Calculated properties

* ZrNi2Be (Cmcm): the learned potential PET-OMATPES, at its own relaxed structure and not DFT's volume V after geometry optimisation with a machine-learned force field 12.41 Å^3/atom, MLFF-predicted E_form after MLFF relaxation -0.469 eV per atom, ML-potential decomposition energy (negative if stable, all structures relaxed with the same potential) -7 meV/atom
* Cs2LiLaAs2 (Ibam): the learned potential PET-MAD, at its own relaxed structure and not DFT's volume V after geometry optimisation with a machine-learned force field 36.37 Å^3/atom, MLFF-predicted E_form after MLFF relaxation -0.925 eV per atom, ML-potential decomposition energy (negative if stable, all structures relaxed with the same potential) 60 meV/atom
* Nb4O7I6 (Cm): the learned potential PET-MAD, at its own relaxed structure and not DFT's volume V after geometry optimisation with a machine-learned force field 24.62 Å^3/atom, MLFF-predicted E_form after MLFF relaxation -1.838 eV per atom, ML-potential decomposition energy (negative if stable, all structures relaxed with the same potential) 72 meV/atom
* ThU3N4 (I4/mmm): the learned potential PET-OMATPES, at its own relaxed structure and not DFT's volume V after geometry optimisation with a machine-learned force field 15.26 Å^3/atom, MLFF-predicted E_form after MLFF relaxation -1.551 eV per atom, ML-potential decomposition energy (negative if stable, all structures relaxed with the same potential) 40 meV/atom
* Li2CdO2 (I4/mmm): the learned potential PET-MAD, at its own relaxed structure and not DFT's volume V after geometry optimisation with a machine-learned force field 13.84 Å^3/atom, MLFF-predicted E_form after MLFF relaxation -1.573 eV per atom, ML-potential decomposition energy (negative if stable, all structures relaxed with the same potential) 135 meV/atom
* V3PS3 (P63/m): the learned potential PET-OMATPES, at its own relaxed structure and not DFT's volume V after geometry optimisation with a machine-learned force field 17.78 Å^3/atom, MLFF-predicted E_form after MLFF relaxation -1.077 eV per atom, ML-potential decomposition energy (negative if stable, all structures relaxed with the same potential) 26 meV/atom
* Li2PrZrSb3 (R3m): the learned potential PET-OMat, at its own relaxed structure and not DFT's volume V after geometry optimisation with a machine-learned force field 26.20 Å^3/atom, MLFF-predicted E_form after MLFF relaxation -0.717 eV per atom, ML-potential decomposition energy (negative if stable, all structures relaxed with the same potential) 92 meV/atom
* SrNiC2N2 (C2/m): the learned potential PET-OMATPES, at its own relaxed structure and not DFT's volume V after geometry optimisation with a machine-learned force field 18.42 Å^3/atom, MLFF-predicted E_form after MLFF relaxation -0.279 eV per atom, ML-potential decomposition energy (negative if stable, all structures relaxed with the same potential) 367 meV/atom
* CsCaRh4Ge4 (P4/mmm): the learned potential PET-MAD, at its own relaxed structure and not DFT's volume V after geometry optimisation with a machine-learned force field 21.71 Å^3/atom, MLFF-predicted E_form after MLFF relaxation -0.711 eV per atom, ML-potential decomposition energy (negative if stable, all structures relaxed with the same potential) -13 meV/atom
* Bi2AlTe2Br5 (P-1): the learned potential PET-MAD, at its own relaxed structure and not DFT's volume V after geometry optimisation with a machine-learned force field 34.38 Å^3/atom, MLFF-predicted E_form after MLFF relaxation -0.835 eV per atom, ML-potential decomposition energy (negative if stable, all structures relaxed with the same potential) 11 meV/atom
* UBeB (P63/mmc): the learned potential PET-OMATPES, at its own relaxed structure and not DFT's volume V after geometry optimisation with a machine-learned force field 12.40 Å^3/atom, MLFF-predicted E_form after MLFF relaxation -0.098 eV per atom, ML-potential decomposition energy (negative if stable, all structures relaxed with the same potential) 249 meV/atom
* CaAuC3N3 (P-1): the learned potential PET-MAD, at its own relaxed structure and not DFT's volume V after geometry optimisation with a machine-learned force field 19.08 Å^3/atom, MLFF-predicted E_form after MLFF relaxation -0.164 eV per atom, ML-potential decomposition energy (negative if stable, all structures relaxed with the same potential) 350 meV/atom